Task: estimate the ωB97M(2) with measured sublimation enthalpies and rev-vdW-DF2's formation energy of the solid result for the reaction Ni(iPr-dad)2(g) + 2 SiH4(g) → NiSi2(s) + 4 CH3CN(g) + 4 C2H4(g) + 6 H2(g) (iPr-dad: 1,4-diisopropyl-1,4-diazabutadiene) (remark: the same calculation in ωB97M-V missed its lab check).
Answer: heat of reaction at 298 K (ΔH) 4.11 eV

Task: estimate the DD-RSH-CAM result for interstitial Mg in h-BN [P63/mmc] (remark: a lower state may be missing; the carriers may be the host's own; this method missed its lab check on levels).
Answer: no-phonon line energy for hole trapping by the defect in charge state +1 4.65 eV, relaxation energy for hole capture in charge state +1 1.39 eV, average phonon energy ⟨ħω⟩ for hole trapping at a defect of charge +1 107 meV, lower bound on the Huang–Rhys factor S for hole capture in charge state +1 13.1, classical barrier for nonradiative hole capture in charge state +1 1.90 eV and Eem (radiative h⁺ capture, initial charge +1) 3.26 eV

Task: estimate the transition-state theory with Eckart tunneling on ωB97M-V//ωB97X-D3(BJ) result for the gas-phase abstraction Ru(CH2CHCHCH2)(PhEt) + Cl → Ru(cyclo[C(CHCH3)CHCHCHCHCH])(CH2CHCHCH2) + HCl (PhEt: ethylbenzene) (remark: not checked against measurements; in ωB97M-V at 300 °C it's limited by collisions, so only an upper bound; overstated, as the saddle lies below the reactants; the pair may be trapped as a complex).
Answer: log10 rate constant (cm3 molecule-1 s-1, 100 °C, high-P limit) -9.4, log10 rate constant (cm3 molecule-1 s-1, 200 °C, high-P limit) -9.4, log10 rate constant (cm3 molecule-1 s-1, 300 °C, high-P limit) -9.3 and log10 rate constant (cm3 molecule-1 s-1, 400 °C, high-P limit) -9.3

Task: estimate the a collision-limit estimate on ωB97M(2)//PBE0-D3(BJ) result for the gas-phase reaction GeMe3(iBu) → GeMe3 + iBu (remark: not checked against measurements).
Answer: log10 k∞ (s⁻¹), upper bound, 200 °C -16.6, log10 k∞ (s⁻¹), upper bound, 300 °C -10.2 and log10 k∞ (s⁻¹), upper bound, 400 °C -5.7

Task: estimate the transition-state theory with Eckart tunneling on PBE0-D3(BJ)//ωB97X-D3(BJ) result for the gas-phase reaction C6H5NH2 + cyclo[CH2SiH2CH2SiH2] → C6H5NHSiH2CH2SiH2CH3 (second reactant: a molecular model of a carbosilane ring of two Si; surface modeled: a low-k organosilicate) (remark: not checked against measurements).
Answer: log10 rate constant (cm3 molecule-1 s-1, 100 °C, high-P limit) -33.9, log10 rate constant (cm3 molecule-1 s-1, 200 °C, high-P limit) -30.0, log10 rate constant (cm3 molecule-1 s-1, 300 °C, high-P limit) -27.4 and log10 rate constant (cm3 molecule-1 s-1, 400 °C, high-P limit) -25.6

Q: What does ωB97M-V//PBE0-D3(BJ) give for the gas-phase reaction BMe2(vinyl) → BHMe2 + C2H2 (remark: not checked against measurements)?
A: The enthalpy of activation at 298 K (one step) is 217.8 kJ/mol, the activation Gibbs energy ΔG‡ at 298 K and 1 bar for a single step is 222 kJ/mol, the activation Gibbs energy ΔG‡ at 500 K and 1 bar for a single step is 222 kJ/mol and the activation Gibbs energy ΔG‡ at 700 K and 1 bar for a single step is 222 kJ/mol.

Task: estimate the ωB97M-V//r²SCAN+rVV10 result for HfCp(NMe2)3 adsorbed on amorphous InGaZnO4 with 6.9 OH per nm² (coverage 0.86 per nm², intact) (remark: not checked against measurements; one small patch, and a learned potential made the glass; the surface is metastable, as it has a lower form).
Answer: adsorption energy (negative if bound) -2.63 eV

Q: What does a collision-limit estimate on r²SCAN-D4//PBE0-D3(BJ) give for the gas-phase reaction Mo(CO)3 → Mo(CO)2 + CO (remark: not checked against measurements)?
A: The log10 k∞ (s⁻¹), upper bound, 200 °C is -11.3, the log10 k∞ (s⁻¹), upper bound, 300 °C is -6.1 and the log10 k∞ (s⁻¹), upper bound, 400 °C is -2.4.

Task: estimate the rev-vdW-DF2 result for the band of the bend of SiH bonded to three Si (2 modes per cell) at the reacting site before the step Cl* + H* → HCl(g) (at the two atoms of one dimer (Si-Cl and Si-H)) on 2×1 Si(001) surface (clean except at the reaction site) (in-plane cell area of 2.4 nm²).
Answer: mean harmonic wavenumber weighted by IR intensity 593 cm-1

Q: What does r²SCAN+rVV10 give for one CO2 molecule in vitreous SiO2 (closest guest–host pair C···O at 2.53 Å, in one cell's bottleneck, bounded by a ring of 9 Si plus 9 O and centred 2.19 Å from the nearest atom of the glass without the guest) (remark: not checked against measurements; a learned potential made the glass)?
A: The percolation barrier for permeation through the glass, measured from the free gas is 0.65 eV, the activation energy for diffusion, from the most stable site to the top of the easiest path through the glass is 1.23 eV and the ZPE correction to the activation energy of permeation is 0.04 eV.

Q: What does B2GP-PLYP-D3(BJ)//ωB97X-D3(BJ) give for the gas-phase dissociation TiCl3Br → TiCl2Br + Cl (remark: not checked against measurements)?
A: The BDE at 0 K is 4.05 eV.

Q: What does transition-state theory on optB88-vdW//r²SCAN+rVV10 give for MoCl5 adsorbed on a full inhibitor layer of butyl(dimethylamino)dimethylsilane (bound by SiMe2(nBu)(NMe2) → SiC8H20N* + ½ H2; 2.0 per nm²), less one molecule per cell, on bare (110) face of molybdenum (A = 1.54 nm² per cell) (remark: not checked against measurements; with estimated vibrations)?
A: The kB T² d ln k_des/dT for molecular desorption at 400 °C is 6.08 eV, the log10 of the rate coefficient for molecular desorption in s⁻¹ at 250 °C is -40.6, the log10 of the rate coefficient for molecular desorption in s⁻¹ at 400 °C is -27.5 and the log10 of the rate coefficient for molecular desorption in s⁻¹ at 550 °C is -19.2.

Task: estimate the rev-vdW-DF2 on r²SCAN+rVV10 geometries result for single Mo atom on freestanding 1H-phase MoSe2 monolayer with both Se atoms removed from each of two neighbouring columns (remark: not checked against measurements; leaving the opening costs more).
Answer: cross-layer diffusion barrier starting at the landing site 0.86 eV

Task: estimate the HSE06 result for wurtzite ZnO with Be on 33.3% of the cation sites (stress-free, one quasi-random Zn32Be16O48 cell) (remark: not checked against measurements).
Answer: ε⊥^S (static, E ⊥ c) 8.40 and εzz (static, z ∥ c) at constant strain 10.14

Task: estimate the r2SCAN result for ZnO (P63mc) with Si on 2.78% of the Zn sites (1.2×10²¹ cm⁻³) (periodic array of neutral dopants, at the undoped r2SCAN lattice, no spin-orbit coupling) (remark: the same calculation in HSE06 missed its lab check).
Answer: optical effective mass along the c axis (undoped host, rigid bands, same electron concentration) 0.551 m_e and optical effective mass perpendicular to the c axis (undoped host, rigid bands, same electron concentration) 0.573 m_e

Q: What does r2SCAN give for the perfect dislocation of pure screw character in TeZn [F-43m] (b = 1/2⟨110⟩, line direction ⟨110⟩, lowest-energy core found, periodic dislocation dipole, core separation 21 Å) (remark: not checked against measurements)?
A: The d_min(Zn-Te) at the core is 2.50 Å and the upper limit of the zinc–tellurium bond lengths at the core is 2.80 Å.

Q: What does optB88-vdW//rev-vdW-DF2 give for the reaction IrCp(CO)2* + O* → IrCp(CO)* + CO2* on Ir(111) (remark: this method puts whole depositions too far uphill)?
A: The reaction energy E_rxn, non-interacting separate adsorbates is 0.35 eV.

Q: What does r²SCAN+rVV10 give for polar orthorhombic (Pca21) HfO2 with Sr on 3.12% of the cation sites and compensating vacancies on 1.56% of the O sites (Hf31SrO63 SQS (one configuration), (001) film strained biaxially by -3%, collective polarization reversal with role reversal of polar and spacer layers)?
A: The mean anion travel with respect to the cation sublattice is 0.580 Å and the average dynamical charge per anion along the switching path is -2.05 e.

Task: estimate the ωB97X-D3(BJ) result for gaseous Ti(NCO)(OMe)3⁺ (doublet, cation of: (isocyanato)trimethoxotitanium).
Answer: Hirshfeld charge on Ti 0.76 e, Hirshfeld charge on the isocyanato ligand -0.16 e, Hirshfeld charge of the least positive methoxo (OCH₃) ligand 0.01 e, maximum Hirshfeld group charge q(OMe) of an individual methoxo ligand 0.38 e, Hirshfeld Nα − Nβ for the Ti atom -0.01 and Hirshfeld spin population on the isocyanato ligand 0.00

Q: What does r²SCAN+rVV10//rev-vdW-DF2 give for the NH2(ads) layer on HfSi(210) (Si-term., b < c < a) (in-plane cell area 1.07 nm²) (remark: not checked against measurements)?
A: The mean reaction energy per adsorbate for forming the adlayer from NH3(g) and H2(g), at 0.9 nm⁻² is -0.86 eV, the mean reaction energy per adsorbate for forming the adlayer from NH3(g) and H2(g), at 3.7 nm⁻² is -0.85 eV, the mean reaction energy per adsorbate for forming the adlayer from NH3(g) and H2(g), at 5.6 nm⁻² is -0.79 eV, the mean reaction energy per adsorbate for forming the adlayer from NH3(g) and H2(g), at 7.5 nm⁻² is -0.72 eV, the mean reaction energy per adsorbate for forming the adlayer from NH3(g) and H2(g), at 11.2 nm⁻² is -0.46 eV and the mean reaction energy per adsorbate for forming the adlayer from NH3(g) and H2(g), at 15.0 nm⁻² is -0.12 eV.

Q: What does ωB97M-V//ωB97X-D3(BJ) give for the gas-phase dissociative ionization e⁻ + SiMe3(StBu) → SiMe2(StBu)⁺ + CH3 + 2 e⁻ (remark: not checked against measurements)?
A: The thermochemical threshold Eth(0 K) is 9.63 eV.

Task: estimate the transition-state theory on RPBE with rev-vdW-DF2's prefactor result for a single Cu adatom on clean RuO2(110) (remark: the same calculation in r2SCAN+rVV10 missed its lab check on barriers; the slab's magnetism may be an artefact).
Answer: jump rate per path along the easiest diffusion direction at 25 °C 5.9e+08 s⁻¹, jump rate per path along the easiest diffusion direction at 100 °C 3.2e+09 s⁻¹, jump rate per path along the easiest diffusion direction at 250 °C 2.2e+10 s⁻¹ and jump rate per path along the easiest diffusion direction at 400 °C 6.5e+10 s⁻¹

Q: What does harmonic transition-state theory on rev-vdW-DF2 give for Ru(CH3C(CH2)CH3)Cl3* → RuCl3* + CH3C(CH2)CH3* on the Al-terminated RuAl(100) surface (remark: this method missed its lab check on barriers; a bond is so stretched that an adsorbate may be little more than its pieces; only an estimate, as no saddle converged)?
A: The base-10 logarithm of the per-site reverse rate constant in s⁻¹ at 300 °C and unit coverages is 9.7.

Q: What does r²SCAN+rVV10 give for the point defect As_Ga in zincblende GaSb?
A: The number of unpaired spins in charge state +2 is 0.0, the number of unpaired spins in charge state +1 is 1, the number of unpaired spins in charge state 0 is 0.0 and the on-site magnetic moment of As in the +1 charge state, integrated over the PAW sphere is 0.08 Bohr magnetons.